We ran HSE06 on Rb₂PbSnGeSe₄ [Cm, no. 8] and found that its mixing energy relative to Rb<sub>2</sub>PbSn<sub>2</sub>Se<sub>4</sub> and Rb<sub>2</sub>PbGe<sub>2</sub>Se<sub>4</sub> in the C2/m structure is -3.156 meV per atom.